Computed values

When Fe2 Pb1 Sc6 (Immm, No. 71) is calculated with DFT (PBEsol), the volume is 20.0 Å³/atom.
We ran r²SCAN+rVV10 with HSE06 band edges on NaInSe2 (10-11) [R-3m] covered by Ni (100) [Fm-3m] (remark: this method failed a lab check: a barrier's change between two metals on one substrate) and found that its electron barrier is 0.731 eV and its hole barrier is 1.05 eV.
When the 2D heterostructure MgI2/ZrSSe is calculated with r²SCAN+rVV10 with HSE06 band edges (remark: this method failed a lab check: barrier for holes), the hole barrier from the lower sheet into the upper is 0.437 eV.
We ran G0W0@r²SCAN (with r²SCAN's spin-orbit coupling added) on Be2 S3 Zn1 (Fdd2, No. 43) and found that its calculated least direct gap by G0W0 with spin-orbit coupling is 4.72 eV and its calculated excess of the least direct gap over the band gap by G0W0 with spin-orbit coupling is 0.00 eV.
We ran r²SCAN+rVV10 on Fm-3m K2O(111) on Fm-3m PoO2(111) and found that its work of separation is 0.423 J/m², its shortest distance across is 2.77 Å and its interface dipole is -2.09 eV.
We ran r²SCAN+rVV10 on a film of Cd (0001) [P63/mmc] on BaCu2O2 (100) [I41/amd] and found that its shortest distance across is 2.30 Å and its interface dipole is 0.962 eV.
When a film of PtGe2 (010) [Pnnm] on GeSe (100) [Pnma] is calculated with r²SCAN+rVV10, the shortest distance across is 2.55 Å and the interface dipole is 0.429 eV.
We ran r²SCAN+rVV10 on Cmcm Hf3AlN(010) on Fm-3m K2O(110) (remark: this method failed a lab check: work of separation) and found that its work of separation is 2.32 J/m².
We ran r²SCAN+rVV10 on Fm-3m PrN(100) on I-42d CuBS2(101) and found that its work of separation is 1.33 J/m², its shortest distance across is 1.92 Å and its interface dipole is -1.47 eV.
We ran r²SCAN+rVV10 with HSE06 band edges on a PrOI (001) [P4/nmm]/Ge (110) [Fd-3m] stack, fit 2 (remark: 4f levels left out) and found that its valence offset (film less substrate) is -2.38 eV and its conduction offset (film less substrate) is 1.27 eV.
We ran r²SCAN+rVV10 on a film of Ba2PbO4 (001) [I4/mmm] on BaZrO3 (100) [Pm-3m], fit 2 and found that its work of separation is 0.992 J/m², its shortest distance across is 2.08 Å and its interface dipole is -2.02 eV.
When Cmcm ZrSi2(021) on F-43m ZnSe(110) is calculated with r²SCAN+rVV10, the shortest distance across is 2.35 Å and the interface dipole is 0.484 eV.
We ran r2SCAN meta-GGA on the Li/InGaP2 (001) metal-semiconductor junction and found that its interface energy is -2.30 J/m².
We ran HSE06 + spin-orbit coupling on the Ga0.5In0.5As/Ga0.625In0.375As heterojunction, strained to Ga0.625In0.375As (110) and found that its electron barrier from the first layer into the second is -0.0165 eV, its hole barrier from the first layer into the second is 0.0410 eV, its calculated first layer's gap is 0.727 eV and its calculated second layer's gap is 0.751 eV.
We ran r²SCAN+rVV10 with HSE06 band edges on a BaTiO3 (100) [Amm2]/Te (10-10) [P3121] stack and found that its valence offset (film less substrate) is -2.48 eV and its conduction offset (film less substrate) is 0.619 eV.
When I4/mmm Pt2Si(112) on R32 Ni3S2(01-12), fit 4 is calculated with r²SCAN+rVV10, the work of separation is 2.06 J/m², the shortest distance across is 2.26 Å and the contact potential is 0.218 eV.
We ran r²SCAN+rVV10 with HSE06 band edges on a Ba3P2O8 (0001) [R-3m]/BiNbO4 (010) [Pnna] stack and found that its valence offset (film less substrate) is -0.473 eV and its conduction offset (film less substrate) is 2.44 eV.
We ran r²SCAN+rVV10 with HSE06 band edges on a Ge (111) [Fd-3m]/BiCuS2 (100) [Pnma] stack, fit 2 and found that its valence offset (film less substrate) is 0.858 eV and its conduction offset (film less substrate) is 0.327 eV.
We ran HSE06 + spin-orbit coupling on GaSb/In0.6875Ga0.3125As0.5625Sb0.4375 on GaSb(001) and found that its electron barrier from the first layer into the second is -0.626 eV, its hole barrier from the first layer into the second is 0.215 eV, its calculated first layer's gap is 0.589 eV and its calculated second layer's gap is 0.178 eV.
When Ni3 Si1 (Pm-3m, No. 221) is calculated with r2SCAN meta-GGA, the work of adhesion to Mg(0001) by r2SCAN is 2.37 J/m², the energy of the interface with Mg(0001) by r2SCAN is 0.40 J/m² and the wetting ratio with Mg(0001) by r2SCAN is 1.94.
We ran r²SCAN+rVV10 with HSE06 band edges on Amm2 BaTiO3(010) on Immm Sr2PdO3(001) and found that its valence offset (film less substrate) is -2.09 eV and its conduction offset (film less substrate) is -0.607 eV.
We ran r2SCAN meta-GGA on In1 N2 Ti3 (P63/mmc, No. 194) and found that its density is 6.25 g/cm³, its energy above competing phases is 19 meV/atom, its cohesive energy is 5.78 eV/atom and its states at Fermi level is 0.54 per eV per atom.
When La2 O7 Si2 (P21/c, No. 14) is calculated with r2SCAN meta-GGA, the formation energy is -3.44 eV/atom.
We ran r²SCAN+rVV10 with HSE06 band edges on SiO2 (01-11) [P3221] covered by Sc3InN (100) [Pm-3m] (remark: this method failed a lab check: a barrier's change between two metals on one substrate) and found that its electron barrier is 2.12 eV and its hole barrier is 5.75 eV.